Calculated properties

the gas-phase reaction CH3CH2CCH → CH2CCH + CH3 by r²SCAN+rVV10//PBE0-D3(BJ) → molar reaction enthalpy at 298 K 285.2 kJ/mol
the gas-phase reaction Li(tfac) → Li + tfac, tfac: trifluoroacetylacetonato by ωB97M(2)//PBE0-D3(BJ) (remark: not checked against measurements) → BDE at 298 K 497.9 kJ/mol
Si(111) with each surface Si atom capped by one hydrogen atom, reaction Si-H* + AlCl3 → Si-AlCl2* + HCl (ligand exchange on a hydrogen-ended surface), computational cell spanning 1.15 nm^2 by r²SCAN+rVV10 → TS bond length of the new H-Cl bond 1.47 Å, TS bond length of the new Al-Si bond 2.54 Å, TS bond length of the scissile Si-H bond 2.09 Å, TS bond length of the scissile Al-Cl bond 2.33 Å, saddle-point imaginary-mode frequency (lower bound) 555 cm⁻¹
OH-terminated amorphous HfO2 (6.7 OH nm⁻²), reaction O-H* + MoO2Cl2 → O-MoO2Cl* + HCl at a full inhibitor layer of aniline (bound by aniline + OH* → C6H6N* + H2O; 4.2 per nm²), less one molecule per cell,, lateral cell area 1.19 nm², under 10 Pa of gas by transition-state theory on r²SCAN+rVV10 (remark: not checked against measurements; a higher saddle may lie on the way; one patch of a glass that a learned potential made; with estimated vibrations) → log10 of the site-normalised net rate (s⁻¹) at 250 °C, parallel reactions not considered -0.7, log10 of the site-normalised net rate (s⁻¹) at 400 °C, parallel reactions not considered -0.8, log10 of the site-normalised net rate (s⁻¹) at 550 °C, parallel reactions not considered -0.9
H interstitial in an amorphous In-Zn mixed oxide (In:Zn = 1:1 by moles of metal), simulation cell of 162 atoms, sample ID 3, Fermi level at the conduction band bottom, energies vs. ½H2 by HSE06 (relaxed in HSE06) (remark: a learned potential made the glass; not checked against measurements; includes a lasting rearrangement of the glass) → formation energy of a hydroxyl with two nearby trapped electrons at the most stable site in charge state -1 0.71 eV
m-WO3(001), clean surface, ligand transfer O* + SF4 → O-SF3* + F*, which hands F to a top W atom (originally bonded to 5 O), in-plane supercell area: 1.08 nm2 by rev-vdW-DF2//r²SCAN+rVV10 (remark: not checked against measurements; a higher saddle may lie on the way; a lower path may exist) → reaction barrier with respect to the adsorbed reactant 1.21 eV, energy of the TS referenced to the separated reactants 0.44 eV, barrier height for the reverse reaction 0.60 eV, overall energy barrier (largest energy rise from any state to any later state) 1.21 eV
zinc blende AlN with Zn on 25% of the cation sites and Hf on 25% of the cation sites, stress-free, one quasi-random Al24Zn12Hf12N48 cell by r²SCAN+rVV10 → effective coordination number (ECN) of N 3.8, d_mean(N), bond length 1.961 Å
OH-terminated amorphous Al2O3 (7.2 OH nm⁻²), WCl5 adsorbed on a full inhibitor layer of (dimethylamino)trimethylsilane (bound by SiMe3(NMe2) + H* → SiC3H9* + C2H7N; 2.7 per nm²), less one molecule per cell,, 1.11 nm² periodic slab model by r²SCAN+rVV10 (remark: one patch of a glass that a learned potential made; the slab has a lower form) → nearest-neighbour distance from the molecule's Cl to surface H 2.12 Å, nearest-neighbour distance from the molecule's W to surface O 2.10 Å, precursor W height above the top non-hydrogen atom of the undisturbed layer -1.2 Å, net QTAIM (Bader) charge of the adsorbed species -0.17 e
amorphous ternary oxide containing indium and gallium in a mole ratio of 1 to 2, O atom (bonded to 3 Ga; 2.44 Å from the defect) at an O vacancy holding one H (charge +1; as H on metal; the missing O was bonded to 2 In and 2 Ga; nearest metals Ga at 1.8 Å, Ga at 2.2 Å, In at 2.3 Å, In at 2.7 Å and Ga at 3.5 Å) by LAK on r²SCAN geometries (remark: such values missed their lab check; a learned potential made the glass; includes a lasting rearrangement of the glass) → ¹⁷O quadrupolar coupling constant C_Q 3.04 MHz
a single Ir adatom at a B step (with a triangular microfacet), with Ta in every second site of its edge, of Ir(111) by r²SCAN+rVV10 (remark: the added element's arrangement is assumed) → distance to the nearest Ta atom at the step's foot 2.52 Å, Bader charge at the step's foot -0.39 e, absolute Hirshfeld spin magnetic moment at the base of the step 0.06 Bohr magnetons
wurtzite GaN with Ca on 25% of the cation sites and Hf on 25% of the cation sites, stress-free, one quasi-random Ga24Ca12Hf12N48 cell by DFT-PBEsol (remark: not checked against measurements) → v_L along c at constant D 5.36 km s⁻¹
underdense amorphous InGaZnO4 of density 4.75 g/cm³, In atom (neighbours O at 2.09, 2.11, 2.14, 2.14 and 2.29 Å; nearest metal Ga at 3.08 Å; 3.05 Å from the defect) at an O vacancy holding two H (charge +1; as H2; the missing O was bonded to 1 Ga and 2 Zn; nearest metals Ga at 1.8 Å, Zn at 2.6 Å, Zn at 2.8 Å, In at 3.1 Å and Ga at 3.7 Å) by HSE06 on r²SCAN geometries (remark: not checked against measurements; a learned potential made the glass; the structure isn't a minimum in HSE06; this method's Ga and In couplings were 30 to 70% too small in two measured radicals; the isotropic part lacks core polarization; this form is never the stable one in HSE06) → isotropic part of the ¹¹⁵In hyperfine tensor -17.0 MHz, principal ¹¹⁵In hyperfine coupling constant of least magnitude -13.8 MHz, second-strongest principal hyperfine coupling to the indium-115 nucleus -17.8 MHz, principal value of A(¹¹⁵In) with the largest magnitude -19.3 MHz
surface decomposition of Ni(PF3)* to Ni* + PF3* on the mixed Ni/Si termination of NiSi(111) by RPBE//rev-vdW-DF2 → E_TS − E_IS, with the adsorbed reactant as initial state 1.04 eV
single gas-phase pair of neutral Tc and Ir atoms, energies in the center-of-mass system, collision at zero impact parameter, lowest state found by scalar-relativistic PBE0 (remark: not checked against measurements) → classical turning point at 300 eV 0.953 Å, classical turning point at 1000 eV 0.726 Å, classical turning point at 3000 eV 0.533 Å
O vacancy in the vicinity of the a-Al2O3/a-HfO2 interface, layer: amorphous HfO2, distance from interface 2: 1.7 Å, bonded atoms: 1 Al + 2 Hf, Fermi level: VBM of a-HfO2, reference: O2 molecules by DFT-r2SCAN (remark: one site in one model; not checked against measurements) → ΔH_f (q = 0) 6.90 eV
gaseous iodoethane (EtI), I atom (bonded to C), isolated, in vacuum by RPBE ΔSCF on r²SCAN+rVV10 geometries → I 3d5/2 XPS binding energy on the vacuum scale with single-line experimental calibration 626.35 eV, I 3d5/2 core-level shift (CLS) from the line of I bound to H in gas-phase HI -1.21 eV